H at the Σ17 (410)[001] symmetric tilt grain boundary in fcc Cu (1.26 solute atoms per nm²) was studied in r2SCAN meta-GGA (remark: this method missed its lab check), where its segregation energy from its most stable site in bulk Cu (negative if bound) (most stable site) equals -0.27 eV.